Within ωB97M-V/SMD//B3LYP-D4, transition state 2 of the InCl₂(H₂O)-AsH₂ + OH⁻ reaction in aqueous solution (In–As scission, cluster model of InAs) (3 further explicit waters, etchant at 1 mol/L, hydrolysis; at this point: In-As breaks) is found to have a Wiberg bond order between the central In and the leaving As of 0.10 and a net atomic charge of the leaving As from IAO population analysis of 0.13 e.